Computed values

phosphorus-doped R3m InGaZnO4 with a dopant concentration of 1.4×10²¹ cm⁻³ (11.1% of the indium sites), crystal with Ga and Zn in separate layers, periodic array of neutral dopants, at the undoped r2SCAN lattice, site symmetry m, no spin-orbit coupling by TASK on r²SCAN geometries (remark: not checked against measurements; another form is close in energy, and other methods may prefer it; one dopant per cell can't show mixed charge states) -> number of itinerant carriers in the host bands per dopant 0.00
GaP (F-43m) with C on 3.12% of the Ga sites (7.7×10²⁰ cm⁻³), periodic array of neutral dopants, at the undoped r2SCAN lattice, no spin-orbit coupling by DFT (r2SCAN) (remark: not checked against measurements; one dopant per cell can't show mixed charge states) -> number of itinerant carriers in the host bands per dopant 0.00
Sn-doped Si3Ge (P-4m2, 1.04% of Si sites substituted, 3.8×10²⁰ cm⁻³), ordered alloy, periodic array of neutral dopants, site beside 2 Si and 2 Ge, at the undoped r2SCAN lattice, site symmetry mm2, no spin-orbit coupling by DFT (r2SCAN) (remark: not checked against measurements; another form is close in energy, and other methods may prefer it) -> number of itinerant carriers in the host bands per dopant 0.00
P-4m2 phase of InAlP2 in which germanium substitutes for 12.5% of the aluminum atoms (1.4×10²¹ dopants per cm³), ordered alloy, periodic array of neutral dopants, at the undoped r2SCAN lattice, no spin-orbit coupling by HSE06 on r²SCAN geometries (remark: not checked against measurements; one dopant per cell can't show mixed charge states) -> number of itinerant carriers in the host bands per dopant 0.00
molybdenum-doped rutile GeO2 (P42/mnm), 2.08% Ge-site substitution, 7.5×10²⁰ cm⁻³, periodic array of neutral dopants, at the undoped r2SCAN lattice, no spin-orbit coupling by LAK on r²SCAN geometries (remark: not checked against measurements; one dopant per cell can't show mixed charge states) -> number of itinerant carriers in the host bands per dopant 0.00
zinc-blende SiC (3C, F-43m) with 6.25% O substitution on the Si sublattice (3.0×10²¹ dopants/cm³), periodic array of neutral dopants, at the undoped r2SCAN lattice, site symmetry mm2, no spin-orbit coupling by TASK on r²SCAN geometries (remark: not checked against measurements; one dopant per cell can't show mixed charge states) -> number of itinerant carriers in the host bands per dopant 0.00
ZnO (space group P6_3mc) doped with 5.9×10²⁰ cm⁻³ of Pb replacing 1.39% of the Zn atoms, periodic array of neutral dopants, at the undoped r2SCAN lattice, no spin-orbit coupling by TASK on r²SCAN geometries (remark: not checked against measurements; one dopant per cell can't show mixed charge states) -> number of itinerant carriers in the host bands per dopant 0.00
Si-site-doped SiGe (F-43m) with 3.7×10²⁰ Pb atoms per cm³ (1.56% of that sublattice), ordered alloy, periodic array of neutral dopants, at the undoped r2SCAN lattice, no spin-orbit coupling by DFT (r2SCAN) (remark: not checked against measurements) -> number of itinerant carriers in the host bands per dopant 0.00
AlN:Sb (P63mc, [Sb] = 1.3×10²¹ cm⁻³, 2.78% of N sites), periodic array of neutral dopants, at the undoped r2SCAN lattice, no spin-orbit coupling by TASK on r²SCAN geometries (remark: not checked against measurements) -> number of itinerant carriers in the host bands per dopant 0.00
WSe2 (2H polytype, P63/mmc) containing 6.7×10²⁰ O atoms per cm³ on 2.08% of its Se lattice sites, bulk layered crystal, periodic array of neutral dopants, at the undoped r2SCAN+rVV10 lattice, no spin-orbit coupling by HSE06 on r²SCAN+rVV10 geometries (remark: not checked against measurements) -> number of itinerant carriers in the host bands per dopant 0.00, calculated energy gap of the pure host crystal 1.497 eV, calculated occupied–unoccupied gap of the doped cell on the sampled k-grid 1.481 eV
selenium-doped R3m InGaZnO4 with a dopant concentration of 1.4×10²¹ cm⁻³ (11.1% of the gallium sites), crystal with Ga and Zn in separate layers, periodic array of neutral dopants, at the undoped r2SCAN lattice, site symmetry m, no spin-orbit coupling by TASK on r²SCAN geometries (remark: not checked against measurements; another form is close in energy, and other methods may prefer it; one dopant per cell can't show mixed charge states) -> number of itinerant carriers in the host bands per dopant 0.00